GGA-PBEsol run on rhombohedral lithium tantalum niobium oxide Li2TaNbO6 (space group R3) finished: formation enthalpy = -2.70 eV/atom
SevenNet-0 (machine-learned potential) run on NiAs-type PtBi (space group P63/mmc) finished: formation enthalpy = -0.28 eV/atom